Calculated properties

According to optB86b-vdW, a parallel bilayer of GaS on H-MoTe2 in AbA AbbA stacking (sites lettered from the bottom, anions in capitals, strained to a common lattice) (remark: not checked against measurements) has an electrostatic potential step (vacuum above minus below) of 7.5 mV.
According to HSE06-D3(BJ) on r²SCAN+rVV10 geometries, a three-layer MoSe2/MoSe2/WSe2 van der Waals heterostructure in the AbA BaB AcA configuration (listed from the bottom up) (sites lettered from the bottom, anions in capitals, strained to a common lattice) (remark: not checked against measurements) has an electrostatic potential step (vacuum above minus below) of -17.4 mV and an out-of-plane 2D polarization (positive upward) of -0.154 pC/m.
At the rev-vdW-DF2 level, a parallel bilayer of boron phosphide on MoS2 in AbA Bc stacking (sites lettered from the bottom, anions in capitals, strained to a common lattice) (remark: not checked against measurements) shows an electrostatic potential step (vacuum above minus below) of 250.0 mV, an interlayer shear mode of rigid layers of 30.0 cm-1 and an interlayer breathing mode of rigid layers of 60.4 cm-1.
According to rev-vdW-DF2 in Quantum ESPRESSO on VASP's geometries, an antiparallel WS2-on-MoS2 heterobilayer with AbA BaB stacking (sites lettered from the bottom, anions in capitals, strained to a common lattice) (remark: not checked against measurements) has an electrostatic potential step (vacuum above minus below) of 35.1 mV.